## single Mo adatom on the Ru_0.75W_0.25 top layer of Ru(0001)
transition-state theory on PBEsol with r2SCAN+rVV10's prefactor results
remark: not checked against measurements; the added element's arrangement is assumed
jump rate per path along the easiest diffusion direction at 25 °C: 0.00062 s⁻¹
jump rate per path along the easiest diffusion direction at 100 °C: 0.90 s⁻¹
jump rate per path along the easiest diffusion direction at 250 °C: 3600 s⁻¹
jump rate per path along the easiest diffusion direction at 400 °C: 360000 s⁻¹

## gaseous MoO2Cl2(py), name: dichlorodioxo(pyridine)molybdenum
binary-encounter-Bethe (BEB) theory on Hartree-Fock orbitals with an ωB97M-V threshold results
remark: not checked against measurements; Hartree-Fock's electronic state may differ from DFT's
total electron ionization cross section at 12 eV: 0.270 Å²
total electron ionization cross section at 15 eV: 2.17 Å²
total electron ionization cross section at 20 eV: 6.76 Å²
total electron ionization cross section at 30 eV: 14.1 Å²
total electron ionization cross section at 50 eV: 20.8 Å²
total electron ionization cross section at 70 eV: 22.7 Å²

## amorphous Si3N4 with 4.3 NH2 and 4.3 NH per 100 Å² of surface, Hf(NO3)4 adsorbed, 1.16 nm² cell
r2SCAN+rVV10 results
remark: not checked against measurements; one patch of a glass that a learned potential made; the slab has a lower form
molecular adsorption energy (negative if bound): -1.89 eV

## bare (-111) surface of monoclinic HfO2, band of the antisymmetric deformation of CH3 bonded to Si (6 modes per cell) at the reacting site after the step SiMe3(NMe2) → SiMe3* + NMe2*, 1.3 nm² cell
DFT (PBEsol) results
remark: not checked against measurements; the product may have lower forms
IIR per cell (E ⊥ surface): 7.6 km/mol

## amorphous MoO3 with 4.1 OH per nm² (a model of molybdenum's native oxide), reaction O-H* + MoO2Cl2 → O-MoO2Cl* + HCl at a full inhibitor layer of butylphosphonic acid (bound by BuPO3H2 + OH* → PC4H10O3* + H2O; 3.4 per nm²), less one molecule per cell,, 1.46 nm² cell
HSE06-D3(BJ)//r2SCAN+rVV10 results
remark: not checked against measurements; one patch of a glass that a learned potential made; the reference layer relaxed to a lower form
overall reaction energy, separated reactants to separated products: 0.02 eV

## dissociation of adsorbed AlH(CH3)2Cl into adsorbed Al(CH3)2Cl and an adsorbed H atom on Al-terminated γ-TiAl(110)
rev-vdW-DF2 results
remark: this method missed its lab check; a bond is so stretched that an adsorbate may be little more than its pieces; the saddle has no imaginary mode on a rigid slab
activation barrier relative to the adsorbed reactant: 0.01 eV

## wurtzite Al0.67Sc0.33N alloyed with Ga at 8.33% of the cation sites, stress-free, one quasi-random Al28Sc16Ga4N48 cell, lowest unconstrained path found for polarization reversal in 48 formula units
HSE06 on r2SCAN+rVV10 geometries results
calculated energy gap (at the transition state): 4.09 eV

## CoSi2(111) (bare, Si-Co-Si termination), surface Co atom (bonded to 7 Si, and to Si of the adsorbate; 0.4 Å below the adsorbate-free surface's top heavy atom) beside reacted SiCl4 (split into Cl2Si (on Co) and 2 × Cl (on Co and Si)), coverage 0.91 per nm²
RPBE ΔSCF on r2SCAN+rVV10 geometries results
remark: its lab check passed, but had no case like this; other products may be lower
Co 2p3/2 binding energy shift relative to the substrate peak: 0.38 eV